Computed values

crystal	space group	system	theory	remark	result
low quartz (silicon dioxide)	-	Si vacancy complexed with interstitial H (V_{Si}–Hᵢ)	DFT-r2SCAN	v_Si(-3) may not be converged	complex binding energy (> 0 is attractive) for V_{Si}′′′ + Hᵢ• → (V_{Si}–Hᵢ)′′ 5.47 eV
HfO2	Pca21	La on Hf's site next to Si on Hf's site	DFT-HSE06	the host may rearrange around La_Hf–Si_Hf(+2); the host may rearrange around La_Hf(+1)	complex binding energy (> 0 is attractive) for La_{Hf}• + Si_{Hf}• → (La_{Hf}–Si_{Hf})•• 0.50 eV
4H-SiC	P63mc	B on C's site next to interstitial F	DFT-r2SCAN	-	complex binding energy (> 0 is attractive) for B_{C}• + Fᵢ• → (B_{C}–Fᵢ)•• 1.85 eV; complex binding energy (> 0 is attractive) for B_{C}× + Fᵢ• → (B_{C}–Fᵢ)• 1.86 eV; complex binding energy (> 0 is attractive) for B_{C}′ + Fᵢ• → (B_{C}–Fᵢ)× 1.98 eV; complex binding energy (> 0 is attractive) for B_{C}′ + Fᵢ′ → (B_{C}–Fᵢ)′′ -0.50 eV
monoclinic IGZO	P2/m	Sn-for-In substitution complexed with interstitial F (Sn_{In}–Fᵢ), ordered arrangement of the alloy atoms	DFT-r2SCAN	Sn_In–F_i(0) is lower with its parts further apart; Sn_In–F_i can rearrange into a lower defect; F_i can rearrange into a lower defect	complex binding energy (> 0 is attractive) for Sn_{In}• + Fᵢ′ → (Sn_{In}–Fᵢ)× 0.20 eV
α-aluminium oxide	R-3c	Ge-for-Al substitution complexed with a Zr-for-Al substitution (GeAl–ZrAl)	DFT-HSE06	some electrons of Ge_Al–Zr_Al(-4) may be the host's own; Ge_Al–Zr_Al(-4) may not be converged; the host may rearrange around Ge_Al–Zr_Al(-4); some electrons of Ge_Al(-3) may be the host's own	complex binding energy (> 0 is attractive) for EF at the CBM 0.99 eV
beta-silicon nitride	-	B-for-Si substitution complexed with a Hf-for-Si substitution (BSi–HfSi)	DFT-HSE06	some electrons of B_Si–Hf_Si(-3) may be the host's own; some electrons of Hf_Si(-2) may be the host's own	complex binding energy (> 0 is attractive) for EF at the CBM -0.45 eV
monoclinic zirconium oxide	P2₁/c	Cl-for-O substitution complexed with an Y-for-Zr substitution (ClO–YZr)	DFT-HSE06	the host may rearrange around Cl_O(+3); the host may rearrange around Y_Zr(+1)	complex binding energy (> 0 is attractive) for Fermi level at the host's own trapped hole's level 0.75 eV
wurtzite gallium(III) nitride	P6₃mc	Al-for-Ga substitution complexed with a B-for-Ga substitution (AlGa–BGa)	DFT-r2SCAN	-	complex binding energy (> 0 is attractive) for Al_{Ga}× + B_{Ga}• → (Al_{Ga}–B_{Ga})• 0.01 eV; complex binding energy (> 0 is attractive) for Al_{Ga}× + B_{Ga}× → (Al_{Ga}–B_{Ga})× -0.06 eV
monoclinic ordered Hf₀.₅Zr₀.₅O₂	Pc	Y-for-Hf substitution complexed with an Y-for-Zr substitution (YHf–YZr), ordered arrangement of the alloy atoms	DFT-r2SCAN	the host may rearrange around Y_Hf–Y_Zr(+1); the host may rearrange around Y_Hf(+1)	complex binding energy (> 0 is attractive) for Y_{Hf}• + Y_{Zr}× → (Y_{Hf}–Y_{Zr})• 0.07 eV
beta-gallia	-	Be-for-Ga substitution complexed with a Li-for-Ga substitution (BeGa–LiGa)	PBE0	-	complex binding energy (> 0 is attractive) for Be_{Ga}× + Li_{Ga}× → (Be_{Ga}–Li_{Ga})× 0.57 eV; complex binding energy (> 0 is attractive) for Be_{Ga}′ + Li_{Ga}× → (Be_{Ga}–Li_{Ga})′ 0.52 eV; complex binding energy (> 0 is attractive) for Be_{Ga}′ + Li_{Ga}′ → (Be_{Ga}–Li_{Ga})′′ -0.01 eV; complex binding energy (> 0 is attractive) for Be_{Ga}′ + Li_{Ga}′′ → (Be_{Ga}–Li_{Ga})′′′ -0.70 eV
wurtzite zinc(II) oxide	-	Cl-for-O substitution complexed with a Cl-for-O substitution (ClO–ClO)	DFT-HSE06	-	complex binding energy (> 0 is attractive) for Cl_{O}• + Cl_{O}• → (Cl_{O}–Cl_{O})•• -0.49 eV
diamond cubic Si	Fd-3m	Bi on Si's site next to Bi on Si's site	DFT-HSE06	-	complex binding energy (> 0 is attractive) for Bi_{Si}• + Bi_{Si}• → (Bi_{Si}–Bi_{Si})•• -0.45 eV; complex binding energy (> 0 is attractive) for Bi_{Si}× + Bi_{Si}• → (Bi_{Si}–Bi_{Si})• -0.14 eV; complex binding energy (> 0 is attractive) for Bi_{Si}× + Bi_{Si}× → (Bi_{Si}–Bi_{Si})× 0.14 eV